Simulation summary

2H-NbSe2 (space group P63/mmc), Ge substituting for Se, 1 in 16 by r2SCAN+D3(BJ) → substitution energy E_sub 2.74 eV
D022 NbAl3, Sn dopant on an Al site (Sn_Al) (site 2 of 2), 1 in every 27 substituted by HSE (remark: doubtful: it includes the strain energy of another functional's geometry) → substitution energy E_sub 1.12 eV
triclinic ZrSn3SSe7 (space group P1), N dopant on a Se site (N_Se) (site 1 of 7), 1 in every 14 substituted by r2SCAN+D3(BJ) (remark: doubtful: it relaxed to a cell whose proportions differ from the given one's by over 8%) → substitution energy E_sub 1.71 eV
triclinic Pb7STe6 (space group P-1), Na dopant on a Pb site (Na_Pb) (site 4 of 4), 1 in every 14 substituted by HSE → substitution energy E_sub -0.41 eV
monoclinic ordered In0.375Ga0.25Al0.375As (space group Cm), Zn dopant on a Ga site (Zn_Ga) (site 1 of 2), 1 in every 6 substituted by r²SCAN → substitution energy E_sub 0.81 eV
Mg5PtZn4 (space group P4/mmm), Al substituting for Mg (next to 6 Mg and 8 Zn), 1 in 20 by r2SCAN+SOC (remark: doubtful: it includes the strain energy of another functional's geometry) → substitution energy E_sub 0.25 eV
monoclinic ordered ZnSiP1.5As0.5 (space group C2), Se dopant on an As site (Se_As), 1 in every 4 substituted by r²SCAN → substitution energy E_sub 0.73 eV
tetragonal Cs3CdCl5 (space group I4/mcm), In dopant on a Cd site (In_Cd), 1 in every 4 substituted by r2SCAN+D3(BJ)-ATM (remark: doubtful: it includes the strain energy of another functional's geometry) → substitution energy E_sub 1.29 eV
tetragonal GeS2 (space group P42/nmc), Te dopant on a S site (Te_S), 1 in every 16 substituted by r2SCAN+rVV10 → substitution energy E_sub 1.02 eV
alpha-Ta, substitutional Y dopant (Y_Ta), 1 in every 32 substituted by HSE → substitution energy E_sub 2.21 eV
rhombohedral Sr4HgPb2 (space group R-3m), Ge dopant on a Pb site (Ge_Pb), 1 in every 8 substituted by MACE-MPA-0 (machine-learned potential) → substitution energy E_sub 0.14 eV
monoclinic Ca2RuSi2 (space group C2/m), Ga dopant on a Si site (Ga_Si) (3-fold site), 1 in every 12 substituted by HSE → substitution energy E_sub 0.57 eV
monoclinic La2Sn5 (space group P2/m), Hf dopant on a La site (Hf_La) (12-fold site), 1 in every 8 substituted by vdW-DF2 (remark: doubtful: it includes the strain energy of another functional's geometry) → substitution energy E_sub 2.51 eV
Cu2CdSnSe2Te2 (space group Fmm2), Zn substituting for Cu, 1 in 8 by GGA-PBEsol → substitution energy E_sub -0.28 eV
triclinic ordered Cd0.5Hg0.5Se (space group P1), Al dopant on a Hg site (Al_Hg) (site 1 of 2), 1 in every 8 substituted by r²SCAN → substitution energy E_sub -1.15 eV
rhombohedral La6Ir2PtNi (space group R3), Pd dopant on a Pt site (Pd_Pt), 1 in every 4 substituted by r2SCAN+SOC (remark: doubtful: it includes the strain energy of another functional's geometry) → substitution energy E_sub 0.80 eV
cubic Sr3Nb4O12 (space group Im-3), W dopant on a Nb site (W_Nb), 1 in every 8 substituted by PET-MAD-S 1.6 (machine-learned potential) (remark: doubtful) → substitution energy E_sub 2.27 eV
In3Ga5As8 (space group Fmm2), Sn substituting for As (next to 4 Ga), 1 in 16 by HSE (remark: doubtful: it includes the strain energy of another functional's geometry) → substitution energy E_sub 1.83 eV
orthorhombic PtNi2Cu5 (space group Pbam), Co dopant on a Ni site (Co_Ni), 1 in every 8 substituted by SevenNet-0 (machine-learned potential) → substitution energy E_sub 0.39 eV
tetragonal Ba2MgAg7 (space group P-4m2), Au dopant on a Mg site (Au_Mg), 1 in every 4 substituted by LDA (remark: doubtful: it includes the strain energy of another functional's geometry) → substitution energy E_sub 0.07 eV
Ba2SiS4 (space group Ama2), Ge substituting for Si, 1 in 4 by r2SCAN+D3(BJ) → substitution energy E_sub 1.14 eV
Cu3Au-type NbIr3, Ti dopant on an Ir site (Ti_Ir), 1 in every 24 substituted by MACE-MPA-0 (machine-learned potential) → substitution energy E_sub 0.42 eV
SrTa4O11 (space group P6322), Bi substituting for Ta (site 1 of 2), 1 in 8 by r2SCAN+D3(BJ) → substitution energy E_sub 8.12 eV
scheelite-type BaMoO4 (space group I41/a), Pb dopant on a Mo site (Pb_Mo), 1 in every 4 substituted by r²SCAN → substitution energy E_sub 10.16 eV